{"compound": "gaseous WO2(OH)", "system": "name: hydroxodioxotungsten", "method": "CCSD(T)//ωB97X-D3(BJ)", "remark": "not checked against measurements", "vertical ionization energy [eV]": 9.60, "adiabatic ionization energy [eV]": 9.06, "vertical electron affinity [eV]": 1.98, "adiabatic electron affinity [eV]": 2.22, "anion vertical detachment energy [eV]": 2.30}